Computed values

With DFT (PBE), we obtain for BeZnSe₂(110) (space group I4̄2d) (9.7 Å thick layer) an IP of 5.9 eV.
With HSE06@PBE, we obtain for SiGe₅(100) (space group I4̄m2) (8.0 Å slab, dangling bonds saturated with H) an IP of 4.8 eV.
With hybrid DFT (HSE06), we obtain for orthorhombic calcium titanate(001) (5.3 Å thick layer) an IP of 7.1 eV.
With r2SCAN+D4, we obtain for a two-dimensional structure of BiSbSe₃ (space group R3m) (layer count 2) (remark: doubtful) an IP of 5.5 eV.
With PBE0@PBE, we obtain for ordered Mg₀.₅Zn₀.₅O(010) (space group Cm) (4.9 Å thick layer) an IP of 7.5 eV.
With DFT (r2SCAN), we obtain for the (001) surface of Al4GeO8 (space group C2/m) (15.2 Å film) an IP of 6.9 eV.
With HSE06@PBE, we obtain for aluminum nitride(112̄0) (6.3 Å thick layer) an IP of 6.8 eV. As measured, AlN (P63mc) has an ionisation energy of 9.5 eV (air-exposed epitaxial film, unchanged after sputter and anneal, synchrotron ARUPS).
With DFT-LDA, we obtain for ordered In₀.₄Al₀.₆As(112̄0) (space group R3m) (6.2 Å thick layer) an IP of 5.3 eV.
Calculations on titanium orthosilicate(100) (space group Cmmm) (15.7 Å thick layer) with DFT (PBE) yield an IP of 7.5 eV.
With DFT (r2SCAN), we obtain for the (010) surface of Ta2O5 (space group Cmmm) (19.3 Å film) an IP of 5.8 eV.
With DFT (r2SCAN), we obtain for the (100) surface of ZrGeO4 (space group C2/m) (11.2 Å film) an IP of 7.0 eV.
Calculations on LaAuO₂(112̄0) (space group R3̄m) (5.8 Å thick layer) with DFT (PBE) yield an IP of 3.9 eV.
With HSEsol, we obtain for a sheet of tetradymite (Bi2Te2S) (space group R-3m) (2 layers) an IP of 5.7 eV.
With DFT (PBE), we obtain for InGaS₃(010) (space group Cm) (7.6 Å thick layer) an IP of 6.3 eV.
With DFT-LDA, we obtain for Ge₂Si(100) (space group Imma) (7.9 Å slab, dangling bonds saturated with H) an IP of 4.3 eV.
With hybrid DFT (HSE06), we obtain for the (11-20) surface of Mg4SSe3 (space group R3m) (8.2 Å film) an IP of 7.0 eV.